Computed values

Crystal  Space group  Case  Method  Remark  Surface energy per unit area [J/m2]
Heusler InNi2Zr(110) surface  -  4.4 Å thick  MS-PBEl  doubtful: it includes the strain energy of another functional's geometry  1.6
ordered Mg0.5Zn0.5S(11-20) surface  P3m1  5.8 Å thick  HSE12  doubtful: it includes the strain energy of another functional's geometry  0.5
AgInIrMg(110) surface  F-43m  6.8 Å thick  DFT (LDA)  doubtful: it includes the strain energy of another functional's geometry  1.3
Ni2Pt(001) surface  Cmcm  9.2 Å thick  DFT (r2SCAN)  -  2.3
Fe8N(101) surface  I4/mmm  12.4 Å thick  MEAM (force field)  -  2.0
TlSbF6 (thallium hexafluoroantimonate)  C2/m  (100) surface, 3.8 Å thick  HSE12s  doubtful: it includes the strain energy of another functional's geometry  0.1
HNZr(110) surface  F-43m  3.5 Å thick  r2SCAN+SOC  doubtful: it includes the strain energy of another functional's geometry  1.2
CNb2Sb(11-20) surface  R-3m  8.2 Å thick  HSE12s  doubtful: it includes the strain energy of another functional's geometry  2.1
Al2Nb2Ti3(0001) surface  R-3m  20.0 Å thick  DFT (r2SCAN)  -  2.5
BiMoTi4(010) surface  C2/m  3.4 Å thick  DFT (LDA)  doubtful: it includes the strain energy of another functional's geometry  2.1
BiNiTe(11-20) surface  P3m1  12.0 Å thick  SG4  doubtful: it includes the strain energy of another functional's geometry  0.8
FePd2Ni6  C2/m  (001) surface, 10.8 Å film  EAM (force field)  -  1.6